DFT results

GGA-PBEsol predicts that the (10-11) facet of hexagonal Pt6CaB2 (P6/mmm) (14.4-Å-thick slab) has a work function of 5.11 eV.
DFT-LDA predicts that the (110) facet of tetragonal Al5In (P4/mmm) (4.2-Å-thick slab) has a work function of 4.48 eV.
WC predicts that a slab cut parallel to the (100) plane of NiPdCaP2 (thickness ~8 Å, La replacing the outermost Ca atoms) has a work function of 3.41 eV.
HISS gives a slab cut parallel to the (100) plane of SnRuCa (approximately 9 Å thick, indexed in the ordered unit cell, with Y on the outermost Ca sites) a work function of 3.86 eV.
GGA-PBEsol predicts that the (10-10) facet of hexagonal Mg2Ge (P-62m) (6.2-Å-thick slab) has a work function of 3.97 eV.
rev-vdW-DF2 predicts that the (100) facet of tetragonal AgAu4Pd4 (I4/mmm) (8.4-Å-thick slab) has a work function of 5.40 eV.
HSE06 hybrid DFT predicts that the (100) facet of tetragonal RuMoV (P4/nmm) (6.0-Å-thick slab) has a work function of 3.80 eV.
HSE12s predicts that the (100) facet of tetragonal CoIrSrB2 (I-4m2) (5.6-Å-thick slab) has a work function of 3.71 eV.
DFT-LDA predicts that the (100) facet of orthorhombic Al3Ir (Pnma) (10.6-Å-thick slab) has a work function of 4.89 eV.
r2SCAN meta-GGA predicts that the (0001) surface of Ni3AuBi8 (R-3) (7.5 Å film) (remark: doubtful: the cells may differ in a second way, such as a distortion that only some of them made, so their differences needn't come from the stated change) has a work function of 4.23 eV.
GGA-PBEsol predicts that the (110) facet of cubic GaCoTaLi (F-43m) (6.2-Å-thick slab) has a work function of 3.62 eV.
GAM gives the (001) facet of orthorhombic ZnCuPd3 (Cmcm) (8.1-Å-thick slab) a work function of 4.63 eV.
vdW-DF2 predicts that the (101) facet of tetragonal Ga10PdSr2 (I4/mmm) (8.6-Å-thick slab) has a work function of 3.87 eV.
r2SCAN meta-GGA predicts that a slab cut parallel to the (100) plane of Nb2HfSi2 (thickness t ≈ 10 Å (ordered-cell indices)) has a work function of 4.15 eV.
GGA-PBEsol gives the (100) facet of tetragonal InY2La (I-4m2) (9.5-Å-thick slab) a work function of 3.16 eV.
GGA-PBEsol predicts that a slab cut parallel to the (10-11) plane of Co6V7 (thickness ~8 Å, Rh replacing the outermost Co atoms) (remark: doubtful: the cells may differ in a second way, such as a distortion that only some of them made, so their differences needn't come from the stated change) has a work function of 4.31 eV.
r2SCAN meta-GGA predicts that the (110) facet of cubic RhNb3 (Fm-3m) (4.5-Å-thick slab) has a work function of 4.31 eV.
DFT-LDA gives the (100) surface of CaPtGe (Imm2) (10.8 Å film) a work function of 3.86 eV.
HSE06 hybrid DFT gives the (10-10) facet of rhombohedral InPd4Sc2Y (R-3m) (4.0-Å-thick slab) a work function of 3.21 eV.
HSEsol predicts that the (11-20) facet of hexagonal RhLaGe (P63/mmc) (4.2-Å-thick slab) has a work function of 3.84 eV.
r2SCAN meta-GGA gives the (10-10) facet of trigonal WTaN (P31m) (13.5-Å-thick slab) a work function of 4.25 eV.
r2SCAN meta-GGA gives the (101) facet of tetragonal CuAg4 (P4/mmm) (8.4-Å-thick slab) a work function of 4.24 eV.
GGA-PBEsol gives a slab cut parallel to the (100) plane of NiS2 (thickness ~9 Å, Se replacing the outermost S atoms) a work function of 4.89 eV.
r2SCAN+rVV10 predicts that the (001) facet of monoclinic Ni3Ru4 (C2/m) (7.6-Å-thick slab) has a work function of 4.85 eV.
GGA-PBEsol gives the (010) facet of orthorhombic Ta5ZrC6 (Cmmm) (6.7-Å-thick slab) a work function of 3.59 eV.
r2SCAN meta-GGA predicts that the (100) facet of tetragonal CuIr2O6 (P42/mnm) (4.5-Å-thick slab) has a work function of 6.35 eV.
r2SCAN meta-GGA predicts that the (100) facet of tetragonal NiPdFe2 (I4/mmm) (9.0-Å-thick slab) has a work function of 4.49 eV.
r2SCAN+SOC predicts that the (010) surface of La3Pd2Au3 (Cmcm) (10.5 Å film) has a work function of 2.84 eV.
HISS predicts that the (100) facet of tetragonal AlPd2 (I4/mmm) (13.2-Å-thick slab) has a work function of 4.27 eV.
r2SCAN+rVV10 gives the (001) surface of MgScZn3 (Cmcm) (8.7 Å film) a work function of 4.34 eV.
GGA-PBEsol gives the (100) surface of Ti2Pd2In (P4/mbm) (7.4 Å film) a work function of 4.04 eV.
DFT-LDA gives the (010) surface of Ca3Ni2Ga4 (C2/m) (8.6 Å film) a work function of 3.52 eV.